Compound & Method & Result \\
\hline
Pd3Rh on Rh/Au(111) at 50 °C and +1.4% strain & PBE & M-CO stretch of atop CO 482 cm⁻¹; C-O stretch of atop CO 2000 cm⁻¹ \\
rock salt lanthanum monoselenide & DFT-PBE & net magnetic moment 0.0 μB per atom \\